Computed values

A neutral Si-on-Mo antisite (Si_{Mo}) (15-fold site) in monoclinic NiMo9Si6 [C2] (32-atom supercell, referenced to the pure elements) was studied in r2SCAN meta-GGA, where its E_form equals 1.74 eV.
Within LAK, a neutral Rh vacancy in RhNiZn2 [Fm-3m] (32-atom cell, from the pure elements) (remark: doubtful: it includes the strain energy of another functional's geometry) is found to have an E_form of 0.69 eV.
A neutral Pd interstitial (Pd_{i}) in monoclinic PdTi4S8 [C2/m] (26-atom supercell, referenced to the pure elements) was studied in HSE06 hybrid DFT (remark: doubtful: it includes the strain energy of another functional's geometry), where its E_form equals 0.06 eV.
A neutral Al-on-As antisite (Al_{As}) (next to 1 Al and 3 Ga) in monoclinic AlGa3N2As2 [Pm] (32-atom supercell, referenced to the pure elements) was studied in rMS-RPBEl (remark: doubtful: it includes the strain energy of another functional's geometry), where its E_form equals 1.33 eV.